Simulation summary

r²SCAN+rVV10 predicts that C$_{17}$H$_{8}$AgF$_{3}$N$_{2}$O$_{3}$S (P-1, triclinic) has a mean Bader charge (Ag) of 0.77 e, a mean Bader charge (C) of 0.22 e, a mean Bader charge (O) of -1.39 e, a mean Bader charge (N) of -1.33 e, a mean Bader charge (H) of 0.10 e and a mean Bader charge (S) of 3.51 e. r²SCAN+U gives CoFeCrO4 (P41) a mean Bader charge (Co) of 1.40 e, a mean Bader charge (Fe) of 1.81 e, a mean Bader charge (Cr) of 1.88 e and a mean Bader charge (O) of -1.27 e. r²SCAN+rVV10 predicts that ZrP2S8 (P-4n2) has a mean Bader charge (Zr) of 2.09 e, a mean Bader charge (P) of 1.62 e and a mean Bader charge (S) of -0.67 e. r2SCAN gives Au$_{2}$YSr (P4/mmm, tetragonal) a mean Bader charge (Sr) of 1.34 e, a mean Bader charge (Y) of 1.75 e and a mean Bader charge (Au) of -1.54 e. r2SCAN gives BaWO3(SeO3) (P21/c) a mean Bader charge (Ba) of 1.71 e, a mean Bader charge (W) of 3.02 e, a mean Bader charge (Se) of 2.11 e and a mean Bader charge (O) of -1.14 e. r2SCAN predicts that bodieite (Bi$_{2}$SO$_{10}$Te$_{2}$) has a mean Bader charge (Bi) of 2.10 e, a mean Bader charge (Te) of 2.40 e, a mean Bader charge (S) of 4.05 e and a mean Bader charge (O) of -1.31 e. r2SCAN gives In$_{3}$PtMg$_{3}$Ge$_{2}$ (P-62m, hexagonal) a mean Bader charge (Mg) of 1.59 e, a mean Bader charge (Pt) of -2.10 e, a mean Bader charge (In) of 0.21 e and a mean Bader charge (Ge) of -1.64 e. r²SCAN+rVV10 gives NpU$_{3}$Cs$_{3}$S$_{8}$ (R-3m, rhombohedral) a mean Bader charge (Cs) of 0.80 e, a mean Bader charge (U) of 1.99 e, a mean Bader charge (Np) of 1.88 e and a mean Bader charge (S) of -1.28 e.